{"compound": "Ba3CoSn2O9", "space_group": "P-3m1", "system": "tin-119 Mössbauer spectra", "method": "DFT-r2SCAN", "δ(Sn) relative to CaSnO3 or SnO2 [mm/s]": 0.13, "quadrupole splitting (QS) at the Sn site [mm/s]": 0.05, "EFG tensor eigenvalue Vzz for Sn [×10²¹ V/m²]": -0.52, "tin electric field gradient (EFG) asymmetry parameter": 0.80}
{"compound": "Ag5Au4Sn", "space_group": "C2/m", "system": "tin-119 Mössbauer spectra", "method": "DFT-r2SCAN", "δ(Sn) relative to CaSnO3 or SnO2 [mm/s]": 2.34, "quadrupole splitting (QS) at the Sn site [mm/s]": -0.28, "EFG tensor eigenvalue Vzz for Sn [×10²¹ V/m²]": 3.32, "tin electric field gradient (EFG) asymmetry parameter": 0.21}
{"compound": "In4SnS7", "space_group": "Pmn21", "system": "119Sn Mössbauer spectrum", "method": "r2SCAN+rVV10", "δ(Sn) relative to CaSnO3 or SnO2 [mm/s]": 3.54, "quadrupole splitting (QS) at the Sn site [mm/s]": 1.15, "EFG tensor eigenvalue Vzz for Sn [×10²¹ V/m²]": -13.8, "tin electric field gradient (EFG) asymmetry parameter": 0.20}
{"compound": "Ba2Ir2Sn", "space_group": "C2/c", "system": "tin-119 Mössbauer spectra", "method": "DFT-r2SCAN", "δ(Sn) relative to CaSnO3 or SnO2 [mm/s]": 1.79, "quadrupole splitting (QS) at the Sn site [mm/s]": 0.95, "EFG tensor eigenvalue Vzz for Sn [×10²¹ V/m²]": -11.4, "tin electric field gradient (EFG) asymmetry parameter": 0.07}